When 3-hexyne adsorbed on α-cristobalite SiO2(101) with 4.9 single silanols per nm² (coverage 0.61 per nm², intact) is calculated with ωB97M-V//r²SCAN+rVV10 (remark: the same calculation in r2SCAN+rVV10 missed its lab check), the adsorption energy (negative if bound) is -0.72 eV.